Calculated properties

With optB88-vdW, we obtain for NaLaRu₂O₆ (#121) ((001) biaxial strain, ε = +1.6%) a mean density of states in a window of roughly ±0.2 eV centred on E_F of 0.719 states/eV per atom, a spin polarization ratio near the Fermi energy of -22.42 % and a highest spin magnetic moment among all atomic sites of 1.028 μB.

With PBEsol, we obtain for ordered Ga₀.₂Al₀.₈Sb (#44) (+1% axial strain in the [010] direction) an electron effective mass m* of 0.17 m_e.

With LAK, we obtain for Rb₂SrSnIBr₅ (#47) (remark: doubtful: it includes the strain energy of another functional's geometry) a formation energy of -1.8 eV per atom.

Calculations on beta-quartz GeO₂ with PBEsol (remark: doubtful) yield an orientationally averaged effective hole mass (harmonic average) of 3.445 m_e.